First-principles data

Compound	Case	Theory	Remark	Result
TiN(100) (clean surface)	reaction 2 CH3SO3* → C2H6SO3* + SO3* at a full inhibitor layer of methanesulfonic acid (bound by MeSO3H → CH3SO3* + ½ H2; 5.6 per nm²), 1.78 nm² cell	r2SCAN+rVV10	this method missed its lab check on layers' densities and losses	activation energy 3.00 eV
amorphous HfO2 with 6.7 OH per nm²	reaction C6H5FN* + H* → FC6H4NH2 at a full inhibitor layer of FC6H4NH2 (bound by FC6H4NH2 + OH* → C6H5NF* + H2O; 3.3 per nm²), 1.19 nm² cell	rev-vdW-DF2//r2SCAN+rVV10	r2SCAN+rVV10 missed its lab check on layers' densities and losses; one patch of a glass that a learned potential made	activation energy 1.02 eV; reaction energy to the adsorbed products 0.57 eV; E_rxn, separated final state 1.41 eV; energy required to desorb the gaseous product 0.85 eV